crystal & method & d_min(O–Ru), adsorbate O to surface Ru [angstrom] & d_min(C–Ru), adsorbate C to surface Ru [angstrom] & O–C bond distance in the adsorbate [angstrom] & d(C–C) in the adsorbate [angstrom] & d_max(C-F) within the adsorbate [angstrom] \\
\hline
CF3CO adsorbed on Ru(0001) & rev-vdW-DF2 & 2.04 & 2.11 & 1.33 & 1.53 & 1.38 \\